Computed values

## Hf3Ge [P42/n, tetragonal]
r²SCAN results
mean energy for a set of vacant lattice sites: 2.59 eV